SnGeS2Se2, sheet by PW91 -> calculated band gap 0.42 eV